At the HSE06 hybrid DFT level, the beryllium–sulfur complex (Be_C–S_C) in C [#227] (charge -1, spin 1/2, about Cs symmetry, nucleus: C with 4 C at 1.51 to 1.56 Å, 2.96 Å from the atom with the most spin, mean of 2 alike) shows an A_iso(¹³C) of 31.1 MHz, a dipolar part of the ¹³C hyperfine interaction, (A∥ − A_iso)/2 of 0.77 MHz, an atomic spin population (Voronoi partitioning) of 0.008 electrons, an integrated s spin density inside the atomic PAW sphere of 0.004 electrons and a p-projected spin magnetization within the atom's PAW sphere of 0.002 electrons.
At the r2SCAN on HSE06 geometries level, the titanium–hydrogen complex (Ti_Si–H_i) in 4H-SiC (4H polytype, charge 0, spin 1/2, on the quasi-cubic site of Si, about Cs symmetry, nucleus: C with 4 Si at 1.89 to 1.91 Å, 5.15 Å from the atom with the most spin) (remark: this charge is never the stable one; in a test radical the isotropic part was over 25% off the all-electron value) shows an A_iso(¹³C) of 12.3 MHz and a dipolar part of the ¹³C hyperfine interaction, (A∥ − A_iso)/2 of 1.23 MHz.